Q: What does GGA-PBEsol give for the $\mathrm{Hf_{Y}}$ defect (20-fold site) in hexagonal YCo$_4$B (P6/mmm) (site fraction 1/6)?
A: The substitution energy is -0.18 eV.

Q: What does RPBE give for the $\mathrm{Sn_{Ge}}$ defect in tetragonal WGeSi (I4mm) (site fraction 1/9) (remark: doubtful: it includes the strain energy of another functional's geometry)?
A: The substitution energy is 1.23 eV.

Q: What does MACE-MPA-0 (machine-learned potential) give for the $\mathrm{Ge_{In}}$ defect in hexagonal MgIn$_2$TiN$_4$ (P-6m2) (site fraction 1/8)?
A: The substitution energy is -1.00 eV.

Task: estimate the GGA-PBEsol result for Ba substituting for La in LaVGe3 (P63/mmc) (1 in 6).
Answer: substitution energy 1.11 eV

Task: estimate the GGA-PBEsol result for the $\mathrm{Sn_{Al}}$ defect (12-fold site) in monoclinic Pt$_3$Zn$_3$Al$_2$ (Pm) (site fraction 1/8).
Answer: substitution energy 1.69 eV

Q: What does MACE-MPA-0 (machine-learned potential) give for the $\mathrm{C_{N}}$ defect (site 2 of 4) in monoclinic YSc$_7$N$_8$ (P2/m) (site fraction 1/16)?
A: The substitution energy is 3.48 eV.

Q: What does DFT-LDA give for the $\mathrm{C_{N}}$ defect in Zr$_2$AlN MAX phase (site fraction 1/8) (remark: doubtful: it includes the strain energy of another functional's geometry)?
A: The substitution energy is 2.58 eV.

Task: estimate the GGA-PBE result for the $\mathrm{Zn_{Ga}}$ defect in a sheet of GaSe (site fraction 1/18).
Answer: substitution energy 0.85 eV